[r2SCAN] rock-salt zirconium nitride (Fm-3m, no. 225), vacancy-mediated Mo diffusion on the Zr sublattice (remark: The lowest form has the vacancy as far from the guest as the definition allows, so they may repel, and be kept together only by the definition): migration barrier (in all three dimensions) = 3.93 eV, top of the highest hop in which the guest moves = 3.93 eV
[r2SCAN] SrPtIn6 (100) (P4/mmm, no. 123), SrPtIn2 termination above 4 In: work function = 3.6 eV
[r²SCAN with HSE06 band edges] Ba2BN2F (Pnma, no. 62), O atom occupying a F lattice site, at the chemical potential limit most favorable to the defect (remark: further charges may be stable): formation energy with Fermi level at valence band top (charge 0) = 1.98 eV, formation energy with Fermi level at valence band top (charge -1) = 2.58 eV
[HSE06] FeRe2O8 (C2/m): calculated layer band gap = 2.25 eV
[r2SCAN] La3Au4Ge4 (Immm), (001) surface, ending in La over 2 Au: work function = 2.7 eV
[r2SCAN] Sr5Ge3 (I4/mcm), (112) surface, ending in half a plane of Sr over Sr: outer atoms move out from slab middle (Sr) = -0.35 Å
[PBE0] α-quartz SiO2 (P3221), Ga on Si's site next to Sn on Si's site (remark: some electrons of Ga_Si–Sn_Si(-2) may be the host's own): binding energy (positive if they attract) (Ga_Si(-1) + Sn_Si(-1) → Ga_Si–Sn_Si(-2)) = -1.02 eV
[r²SCAN with HSE06 band edges] cubic magnesium arsenide (Ia-3, no. 206), vacancy on the Mg sublattice: emission width at 300 K (electron capture at charge -1) = 0.31 eV